First-principles data

According to HISS, Si on Al's site near the interface of amorphous Al2O3 on amorphous InGa3Zn2O8 (1.9 Å into the amorphous Al2O3 from interface 2, at a site bonded to 4 O) (remark: one site in one model; shallow levels aren't counted) has a stable charge across the gap of amorphous InGa3Zn2O8 of 1 e.